Calculated properties

compound, case, method, remark, "log10 of the reactive sticking coefficient at 300 °C, neglecting site blocking by the layer"
the reaction MoCl5* → MoCl4* + Cl* on Mo(110) precovered with 5.3 NH per nm², 1.12 nm² cell, harmonic transition-state theory on r²SCAN+rVV10//rev-vdW-DF2, "the same calculation in rev-vdW-DF2 missed its lab check on clean surfaces' barriers; the layer rearranges into a higher form than its reference, and a lower one may exist; may be too fast, as any rise to the separated fragments isn't counted; further bonds break past the saddle", 0.0
elementary step CH3OH* → CH3O* + H* over Ru(0001) in the presence of 1.3 adsorbed PhEt molecules per nm², "1.59 nm² cell, PhEt: ethylbenzene", harmonic transition-state theory on r²SCAN+rVV10//rev-vdW-DF2, the same calculation in rev-vdW-DF2 missed its lab check on clean surfaces' barriers; any barrier to entering the layer is left out, -0.7